r2SCAN run on grain-boundary Mg in bcc W, S3 (111)[1-10] symmetric tilt boundary, Γ = 1/0.70 atoms/nm² (remark: this method missed its lab check) finished: energy change on moving the solute from a substitutional site in bulk W to the most stable segregation site = -0.77 eV
r2SCAN run on Cl segregated to the coincidence interface between W(001) and TiN(001), A = 0.80 nm² per solute, coincidence lattice of 8:9 surface meshes, azimuthal rotation 45°, TiN strained by -0.2% and -0.2% (remark: not checked against measurements; an idealized interface, with no sites tried inside the TiN) finished: energy change on moving the solute from a substitutional site in bulk W to the most stable segregation site = -4.16 eV